Calculated properties

compound & space group & system & functional & remark & result \\
\hline
an O vacancy near the interface of HfO2 on GaN(0001) & - & 3.0 Å into the amorphous HfO2 from interface 1, the Ga face, (0001), of GaN against HfO2, at a site bonded to 3 Hf & TASK & one site in one model; one charge is only metastable; the glass itself may hold the carrier; the defect moves or rebonds away from this site; a lower structure may be missing; the same calculation in HSE06 missed its lab check & transition level above valence band of GaN (+2/0) 3.71 eV \\
Ni(111) carrying one adatom & - & reaction Ni* + CO(g) → Ni(CO)(g) at the added Ni atom (originally bonded to 3 Ni), 1.30 nm² surface cell & r2SCAN+rVV10 & not checked against measurements & overall reaction energy per atom removed 1.41 eV \\
RuCp2 adsorbed on Ru(10-15) precovered with 11.8 H per nm² & - & 1.69 nm² cell & r2SCAN+rVV10//rev-vdW-DF2 & the same calculation in rev-vdW-DF2 missed its lab check on clean surfaces; an adsorbate's ring lies on the surface, and has nearly left its metal & adsorption energy (negative if bound) -2.59 eV \\
ferroelectric LiTaO3 & R3c & Bi on Li's site & r2SCAN with HSE06 band edges & an unsure finite-size correction; such peaks were too low in GaN & emission peak if radiative (electron capture at charge +4) 2.39 eV \\